formula & space group & case & theory & remark & result & experiment \\
\hline
CaSnO3 & R-3 & - & SevenNet-0 (machine-learned potential) & - & formation enthalpy -2.31 eV per atom & - \\
AlGa3In2Sb6 & P-4m2 & - & PBEsol & - & formation enthalpy -0.09 eV per atom & - \\
In3GeO6 & Cmc2_1 & neutral oxygen vacancy (site 1 of 4), 40-atom cell & HSE06 & - & DOS within ~0.4 eV of EF 0.057 states/eV per atom & - \\
In7Pt3 & Im-3m & vanadium atom occupying an indium lattice site (4-fold site), 1 in 28 & PBEsol & doubtful & total magnetization of the cell 3.06 Bohr magnetons & - \\
Al3Ga3As2Sb4 & C222 & - & PBEsol & - & V/N 21.3 A^3/atom & - \\
CdCa2O3 & P-3m1 & chlorine atom occupying an oxygen lattice site (next to 3 Ca and 3 Cd), 1 in 12 & r2SCAN & - & a-axis lattice constant 3.453 Å; lattice constant c 8.409 Å; doped-site bond distance d_avg, averaged over the 6 nearest neighbours 2.643 Å; lattice volume change on a per-atom basis 6.360 % & - \\
CoPd2Al3 & P4/mmm & (101) surface, 11.1 Å film & TM & - & net magnetization 0.05 Bohr magnetons per atom & - \\
ordered Hg0.25Zn0.75S0.25Se0.75 & Cm & - & r2SCAN & - & V/N 23.4 A^3/atom & - \\
HfNiGe & P63mc & (10-10) surface, 10.6 Å film & r2SCAN & - & surface energy σ 2.38 J/m2 & - \\
MoTa3 & P-1 & neutral tantalum vacancy (site 3 of 3), 32-atom cell & HSE06 & - & DOS within ~0.4 eV of EF 0.799 states/eV per atom & - \\
SnCa2O4 & Imma & lead atom occupying a tin lattice site, 1 in 4 & TPSSh & - & calculated widest DOS gap near the Fermi level EF 2.887 eV; calculated E_gap (HOMO-LUMO) 2.887 eV & undoped SnCa2O4 (Pbam): band gap 5.05 eV \\
In6NPAs4 & C2 & neutral arsenic vacancy (site 2 of 4), 36-atom cell, from the pure elements & HSE06 & doubtful: it includes the strain energy of another functional's geometry & formation enthalpy 2.76 eV & - \\